| crystal | symmetry | method | result |
|---|---|---|---|
| PtSi64 | R-3m | r2SCAN | elongation ratio of the Wulff shape 1.054; equilibrium morphology flatness 1; mean specific surface energy of the Wulff polyhedron 1.47 J m⁻²; E_form (5 nm NP) 0.247 eV atom⁻¹; sphericity Ψ of the equilibrium particle shape 0.96 |
| delafossite CuFeO2 | R-3m | r2SCAN+U | elongation ratio of the Wulff shape 1.892; equilibrium morphology flatness 1; fraction of the Wulff shape covered by the predominant {hkl} family 89 %; mean specific surface energy of the Wulff polyhedron 0.84 J m⁻²; E_form (5 nm NP) -1.183 eV atom⁻¹; sphericity Ψ of the equilibrium particle shape 0.80 |
| Ba2BiInS5 | Cmc21 | r2SCAN | elongation ratio of the Wulff shape 1.03 |
| As1 H2 Rb1 | Pmmn | r2SCAN+rVV10 | elongation ratio of the Wulff shape 1.119; equilibrium morphology flatness 1.11; mean specific surface energy of the Wulff polyhedron 0.15 J m⁻²; E_form (5 nm NP) -0.267 eV atom⁻¹ |